DFT results

formula, symmetry, case, method, result
monoclinic Ge5SiAsP5, No. 8, "2D sheet, 2 layers", HSE06@PBE, computed bandgap energy 1.3 eV
orthorhombic Al3Ag, No. 65, "substitutional Pd on the Ag site (Pd_Ag), 1 in 8", r²SCAN, density of states within about 0.4 eV of the Fermi energy 0.350 states/eV per atom
cubic CdZnLi4Cl8, No. 216, -, GGA-PBE, bulk elastic modulus 30 GPa
Ga3AsSb2, I-4m2, "neutral Sb-on-Ga antisite (next to 4 Sb), 30-atom cell, from the pure elements", GGA-PBEsol, formation energy E_f 1.9 eV